PBEsol predicts that Ti₄HfSiN₂ (#187) has a ΔH_f of -1.20 eV/atom. HSE06 predicts that Gd2Ni2In (P4/mbm) has a ΔH_f of -0.47 eV/atom. r²SCAN predicts that NiAgPd₂In₂ (#156) has a ΔH_f of -0.32 eV/atom. optPBE-vdW predicts that Hf₃Sn (#63) (remark: doubtful: it includes the strain energy of another functional's geometry) has a ΔH_f of -0.20 eV/atom. r2SCAN+rVV10 gives TiTaCo₃Cu (#160) a ΔH_f of -0.04 eV/atom. MACE-MPA-0 (machine-learned potential) gives Sn₂HfO₄ (#135) a ΔH_f of -2.37 eV/atom. vdW-DF-cx gives InAl2P2Sb (Cm) (remark: doubtful: it includes the strain energy of another functional's geometry) a ΔH_f of -0.31 eV/atom. HSE06 gives Sr3V2O8 (C2/m) a ΔH_f of -2.99 eV/atom. r²SCAN predicts that Cd₂Cu₅S₇ (#160) has a ΔH_f of -0.35 eV/atom. BEEF-vdW predicts that RhCo7 (P-6m2) (remark: doubtful: it includes the strain energy of another functional's geometry) has a ΔH_f of 0.02 eV/atom. PBEsol predicts that CrFe₅Ni (#160) has a ΔH_f of 0.09 eV/atom. PET-OMat-S (machine-learned potential) gives Rh₂Ir₄In₇Sn (#6) a ΔH_f of -0.10 eV/atom.